Calculations on heavily Mo-doped ZnO (P6₃mc) at a doping level of 5.9×10²⁰ cm⁻³ (1.39% of Zn replaced) (neutral dopant in a 3m configuration, repeated periodically, cell clamped at the dopant-free r2SCAN lattice, SO coupling ignored) with r2SCAN (remark: not checked against measurements) yield a mean energy of the second-lowest minority-spin Mo d level in the conduction band above the valence band edge of 3.81 eV, a band bottom of the second-lowest minority spin Mo d resonance in the conduction band relative to EV of 3.62 eV, a top of the second-lowest minority-channel Mo d-like state in the conduction band above the VB edge of 3.94 eV, a filling of the second-lowest minority-spin Mo d level in the conduction band of 0.0 % and a Mo projection of the second-lowest Mo d level in the minority-spin conduction band of 48 %.